DFT results

r2SCAN+rVV10 gives the (010) Ga2Mg2O5 surface (Ima2) (remark: about 0.5 eV less on a face of like energy) an electron affinity (semilocal DFT) of 4.44 eV and a semilocal ionisation potential IP = E_vac − EV of 7.15 eV.
RPBE predicts that the (131) CoLaGe2 surface (Cmcm) has a RPBE E_ads(H2O, molecular) of -0.51 eV.
r²SCAN gives the (114) W2V2TaSi10 surface (I4/mmm) a workfunction of 4.11 eV.
r2SCAN, against HSE06's band edges gives a Li_Be center in Be2MgS3 (Cc) an ionization energy of the deepest defect level, measured from the nearer band edge of 0.84 eV and an EA − EV of 0.84 eV.
r²SCAN gives TcVZr (Imma) a ΔEf of -0.36 eV atom⁻¹.
G0W0 with the Bethe-Salpeter equation (from r2SCAN) predicts that BaSi2O5 (Pnma) has an energy of the lowest-lying direct excitonic state at the G₀W₀+BSE level of 7.28 eV and a computed exciton binding energy Eb accounted for in the optical band gap of 0.89 eV.
r²SCAN predicts that Fe3MnZr2 (R-3m) has a minimum site-exchange energy of two unlike atoms of 0.10 eV.
r²SCAN gives a neutral V_N center in TaSr2N3 (C2/c) (N-rich chemical potentials) a formation energy E_f of 3.75 eV.
r²SCAN gives AlCu2Zr2 (Cmmm) an average formation energy E_f for a vacancy set of 1.78 eV.
r²SCAN gives the (011) CuYBaSe3 surface (Cmcm) a surface energy per unit area of 0.50 J/m².
DD-r2SCANH predicts that CaO3 (Aea2) has a computed band gap of 6.75 eV.
r²SCAN gives Ga8SiO14 (Pmc21) a shear modulus μ of 51 GPa and a Young's modulus (Y) of 130 GPa.
r²SCAN gives the (210) surface of Zr3GeSi (Cmmm) a surface energy per unit area of 2.05 J/m².
a search for surface states (r2SCAN+rVV10) predicts that Ag3AsS4 (Pmn21) has a computed band gap narrowing due to unoccupied surface states of 0.00 eV, a computed extension of filled surface states into the gap from the valence band edge of 0.13 eV and a computed combined extension of occupied and unoccupied surface states into the gap of 0.13 eV.
r²SCAN gives the (112) surface of Ir4Ge5 (P-4c2) a r2SCAN-calculated energy of nondissociative adsorption of H2O of -0.71 eV.
the study of adsorption in BEEF-vdW (on RPBE's structures) gives the (010) Nb5TiC5 surface (C2/m) a BEEF-vdW ensemble uncertainty in the H adsorption energy of 0.08 eV, a BEEF-vdW ensemble spread in ΔE_ads(OH) of 0.34 eV and a Bayesian error estimate (BEEF-vdW) for the difference in hydrogen and OH adsorption energies of 0.31 eV.